First-principles data

At the r²SCAN+rVV10 level, a Cl atom (bonded to In; one of 3 alike) of intact adsorbed InCl3 on β-Si$_3$N$_4$ (0001) facet functionalized with NH$_2$ at 6.0/nm² and NH at 6.0/nm² (0.67 nm⁻² coverage) shows a length of the Cl–In bond of 2.36 Å and a z coordinate relative to the highest non-hydrogen atom of the slab without adsorbate of 2.7 Å.